DFT results

Na4Pt2O (space group I4/mmm, No. 139)
functional: r²SCAN
volume: 15.8 Å³ per atom

RbYHf2O6 (space group C2/m, No. 12)
functional: r2SCAN0
volume: 16.1 Å³ per atom

CsAlSn4Ge (space group I-4m2, No. 119)
functional: r²SCAN
volume: 34.3 Å³ per atom

BaPbMnTcO6 (space group F-43m, No. 216)
functional: SCAN
volume: 12.1 Å³ per atom

Be19CrO20 (space group P42/mmc, No. 131)
functional: r2SCAN+U
volume: 7.0 Å³ per atom

Ba2LaAuO6 (space group C2/m, No. 12)
functional: r²SCAN
volume: 15.9 Å³ per atom

SrCaN4 (space group P4/mmm, No. 123)
functional: r²SCAN
volume: 14.2 Å³ per atom

Sr2LaTi3O9 (space group P-3c1)
functional: r²SCAN
volume: 12.0 Å³ per atom